{"compound": "monoclinic hafnium oxide", "space_group": "P2₁/c, #14", "system": "Al–Zr defect pair (Al_Hf–Zr_Hf), in the q = -1 charge state", "method": "DFT (r2SCAN)", "q_Bader(O) for one atom 3.9 Å from the defect center [e]": -1.40, "q_Bader(O) for one atom 4.1 Å from the defect center [e]": -1.36, "q_Bader(Hf) for one atom 4.6 Å from the defect center [e]": 2.64}